compound, symmetry, system, method, remark, result, observed
BaAgSn, P4/nmm, -, DFT-HSE06, -, electronic DOS in a window of about ±0.4 eV centered on the Fermi energy 0.522 states/eV per atom, -
In2Te3, R-3c, "(10-11) surface, 9.2 Å film", WC, -, VBM depth below vacuum 5.34 eV, -
AlSCl, P3m1, "ultrathin sheet, 1 monolayer", SG4, doubtful, electron affinity χ 4.25 eV, -
rock-salt indium monoarsenide(110) surface, Fm-3m, thickness t = 16.0 Å, DFT (LDA), doubtful: it includes the strain energy of another functional's geometry, surface formation energy 0.74 J/m², "InAs (F-43m): surface energy = 0.43 J/m² (single crystal, (110) face, indentation)"